Calculated properties

crystal, symmetry, functional, average Bader volume of La [Å³], average Bader volume of Mg [Å³], average Bader volume of In [Å³]
La15Mg4In, P4/mmm, DFT (r2SCAN), 34.0, 30.2, 40.7